Simulation summary

We ran PBE0-D3(BJ)//ωB97X-D3(BJ) on the gas-phase dissociative ionization e⁻ + ZnMe(NEtMe) → ZnMe⁺ + NEtMe + 2 e⁻ (remark: not checked against measurements) and found that its thermodynamic threshold energy at 0 K is 10.15 eV.
When the reaction IrF2(NH2)(g) + e⁻ → IrF2(g) + NH2⁻(g) is calculated with CCSD(T)//ωB97X-D3(BJ) (remark: not checked against measurements), the thermodynamic threshold energy at 0 K is 1.98 eV.
We ran ωB97M-V//ωB97X-D3(BJ) on the gas-phase dissociative electron attachment e⁻ + BHMe2 → BMe2 + H⁻ (remark: not checked against measurements) and found that its thermodynamic threshold energy at 0 K is 3.69 eV.
We ran B2GP-PLYP-D3(BJ)//ωB97X-D3(BJ) on the gas-phase dissociative electron attachment e⁻ + SnMeBr3 → SnMeBr2 + Br⁻ (remark: not checked against measurements) and found that its thermodynamic threshold energy at 0 K is -0.05 eV.
When the gas-phase dissociative ionization e⁻ + MoOCl(OEt) → MoO(OEt) + Cl⁺ + 2 e⁻ is calculated with ωB97M-V//ωB97X-D3(BJ) (remark: not checked against measurements), the thermodynamic threshold energy at 0 K is 17.35 eV.
We ran CCSD(T)//ωB97X-D3(BJ) on the gas-phase ion-pair formation e⁻ + La(vinyl)Cl2 → LaCl2⁺ + C2H3⁻ + e⁻ (remark: not checked against measurements) and found that its thermodynamic threshold energy at 0 K is 8.71 eV.
We ran PBE0-D3(BJ)//ωB97X-D3(BJ) on the gas-phase dissociative ionization e⁻ + TiEtCl → TiCl⁺ + C2H5 + 2 e⁻ (remark: not checked against measurements) and found that its thermodynamic threshold energy at 0 K is 9.52 eV.
When the reaction SnCl3(NC4H8)(g) + e⁻ → SnCl3(g) + NC4H8⁻(g) (ligand: pyrrolidino) is calculated with r2SCAN-D4//ωB97X-D3(BJ) (remark: not checked against measurements), the thermodynamic threshold energy at 0 K is 1.70 eV.
When the gas-phase dissociative ionization e⁻ + InMe(tBu) → InMe⁺ + tBu + 2 e⁻ is calculated with CCSD(T)//ωB97X-D3(BJ) (remark: not checked against measurements), the thermodynamic threshold energy at 0 K is 8.11 eV.
When the gas-phase dissociative electron attachment e⁻ + TiCp(NH2)3 → Ti(NH2)3⁻ + Cp is calculated with r2SCAN-D4//ωB97X-D3(BJ) (remark: not checked against measurements; a ground state's spin is unsure), the thermodynamic threshold energy at 0 K is 3.47 eV.
We ran B2GP-PLYP-D3(BJ)//ωB97X-D3(BJ) on the gas-phase dissociative electron attachment e⁻ + AlMe(iBu) → Al(iBu) + CH3⁻ (remark: not checked against measurements) and found that its thermodynamic threshold energy at 0 K is 1.96 eV.
When dissociative ionization of gaseous FeO(OH)2 to FeO(OH)⁺ + OH + 2e⁻ by electron impact is calculated with CCSD(T)//ωB97X-D3(BJ) (remark: not checked against measurements; some of this molecule's thresholds have a large triples correction; spin-contaminated), the thermodynamic threshold energy at 0 K is 12.63 eV.
We ran r2SCAN-D4//ωB97X-D3(BJ) on the gas-phase ion-pair formation e⁻ + MoO2H2 → Mo(O)H2⁺ + O⁻ + e⁻ (remark: not checked against measurements) and found that its thermodynamic threshold energy at 0 K is 13.58 eV.
We ran ωB97M-V//ωB97X-D3(BJ) on the gas-phase dissociative ionization e⁻ + Lu(OH) → Lu⁺ + OH + 2 e⁻ (remark: not checked against measurements) and found that its thermodynamic threshold energy at 0 K is 11.27 eV.
We ran PBE0-D3(BJ)//ωB97X-D3(BJ) on dissociative ionization of gaseous GaCl2(OSiH3) by electron impact to give GaCl2, rearranged SiH3O⁺ and 2 outgoing electrons (remark: not checked against measurements) and found that its thermodynamic threshold energy at 0 K is 10.48 eV.
We ran ωB97M-V//ωB97X-D3(BJ) on F⁻ formation from gaseous PbOF2 by electron-induced ion-pair dissociation, leaving PbOF⁺ (remark: not checked against measurements; a ground state's spin is unsure) and found that its thermodynamic threshold energy at 0 K is 8.61 eV.
When the gas-phase dissociative ionization e⁻ + Sn(iPr)(NMe2) → Sn(iPr)⁺ + NMe2 + 2 e⁻ is calculated with ωB97M-V//ωB97X-D3(BJ) (remark: not checked against measurements), the thermodynamic threshold energy at 0 K is 9.23 eV.
We ran ωB97M-V//ωB97X-D3(BJ) on the gas-phase dissociative electron attachment e⁻ + PMe → P⁻ + CH3 (remark: not checked against measurements) and found that its thermodynamic threshold energy at 0 K is 2.01 eV.
We ran B2GP-PLYP-D3(BJ)//ωB97X-D3(BJ) on H⁻ production by DEA to gas-phase BH3(OH2) with BH2(OH2) as the neutral fragment (remark: not checked against measurements) and found that its thermodynamic threshold energy at 0 K is 3.80 eV.
We ran PBE0-D3(BJ)//ωB97X-D3(BJ) on the gas-phase dissociative ionization e⁻ + WF5(NHMe) → WF5 + NHMe⁺ (rearranged) + 2 e⁻ (remark: not checked against measurements) and found that its thermodynamic threshold energy at 0 K is 9.32 eV.
When the gas-phase dissociative electron attachment e⁻ + TiEtCl3 → TiCl3⁻ + C2H5 is calculated with B2GP-PLYP-D3(BJ)//ωB97X-D3(BJ) (remark: not checked against measurements), the thermodynamic threshold energy at 0 K is 0.24 eV.
We ran PBE0-D3(BJ)//ωB97X-D3(BJ) on the gas-phase electron-impact dissociative ionization MoOF3 + e⁻ → O⁺ + MoF3 + 2e⁻ (remark: not checked against measurements) and found that its thermodynamic threshold energy at 0 K is 19.62 eV.
We ran r2SCAN-D4//ωB97X-D3(BJ) on the gas-phase dissociative electron attachment e⁻ + SiMe3(OCH2CF3) → SiMe2(OCH2CF3) + CH3⁻ (remark: not checked against measurements) and found that its thermodynamic threshold energy at 0 K is 3.80 eV.
When the gas-phase ion-pair formation e⁻ + GaMe2(iBu) → GaMe2⁻ + iBu⁺ (rearranged) + e⁻ is calculated with B2GP-PLYP-D3(BJ)//ωB97X-D3(BJ) (remark: not checked against measurements), the thermodynamic threshold energy at 0 K is 8.61 eV.